Computed values

r2SCAN+U run on monoclinic PbTi₂O₆(001) surface (#12) finished: surface energy = 1.05 J/m2